Calculations on the reaction W-O + H2 → W-H + H-O of one molecule with one W-O bond in amorphous WO3 (at one 2.02 Å bond picked as typical, with the attacked W bonded to 5 O, and the leaving O to 2 W at an angle of 170° to the bond, in the product) with r²SCAN+rVV10 (remark: a learned potential made the glass; other bonds change too; its cells are open ones, with large voids; reducing the cations instead may be far more favourable; the attacked bond doesn't fully break) yield a Bader charge of the attacked W of 2.82 e, a Bader charge of the leaving O of -1.18 e, a Bader charge of the molecule's attacking H of -0.32 e and a Bader charge of the transferred H of 0.66 e.